{"compound": "GaAl2N3", "space_group": "I4/mmm", "method": "revTPSS", "volume per atom [Å³/atom]": 8.7}